{"compound": "Al3Au9Sm2(201) surface", "space_group": "C2/c", "method": "r²SCAN", "surface formation energy [J/m^2]": 1.15}
{"compound": "Na4Cs4Sb(101) surface", "space_group": "I4/m", "method": "r²SCAN", "surface formation energy [J/m^2]": 0.06}
{"compound": "alpha-PbO2-type SnO2(021) surface", "method": "r²SCAN", "surface formation energy [J/m^2]": 1.55}
{"compound": "LiCr(TeO3)2", "space_group": "I-42d", "system": "(100) surface", "method": "r2SCAN+U", "surface formation energy [J/m^2]": 0.61}